compound & symmetry & system & method & remark & result \\
\hline
reaction Si3H8* → SiH3SiH2SiH2* + H* on Si-terminated PtSi(011) (axes b < a < c) precovered with 4.4 PF3 per nm² & - & simulation cell of 1.58 nm² in the surface plane & r2SCAN+rVV10//rev-vdW-DF2 & the same calculation in rev-vdW-DF2 missed its lab check on clean surfaces' barriers; the layer has a lower arrangement that the search missed; the search may have missed a lower arrangement of the layer; the clean surface was searched harder than the layer; the saddle is mainly another motion than the bond's breaking; it binds differently on the clean surface & difference in gas-referenced transition-state energy between the covered and clean surfaces (covered − clean) 0.23 eV \\
hexagonal AlNTi$_2$ & No. 194 & Cl trapped at a vacancy of Al, Cl adjacent to 3 Ti & RPBE on rescaled r2SCAN geometries & not checked against measurements & binding energy of interstitial chlorine to the vacancy excluding ZPE (positive for attraction) 3.56 eV; E$_b$(Cl–vacancy) for interstitial Cl (positive = bound, incl. r²SCAN ZPE) 3.57 eV \\
PtAl2 & Fm-3m & interstitial C, another low site, C takes a site of Pt and pushes that atom out, C next to 6 Al, host Pt displaced off the lattice sites, 0.60 Å from the nearest ideal Pt site & r2SCAN & - & Bader charge on C -2.90 e; QTAIM atomic basin volume of C 21.9 Å^3 \\
interstitial O in amorphous Ga-Zn oxide (Ga:Zn = 1:2) & - & at a site where it rests at charge 0 as a peroxide ion, with O bonded to Zn at 1.97 Å, Ga at 2.21 Å, Zn at 2.24 Å, and O bonded to Zn at 1.93 Å, Zn at 2.00 Å & HSE06 (relaxed in HSE06) & a learned potential made the glass; not checked against measurements, and a related check on crystals missed; the RPA puts such levels lower in energy; one site in one model; includes a lasting rearrangement of the glass & transition level (0/2−) below E$_c$ 1.54 eV \\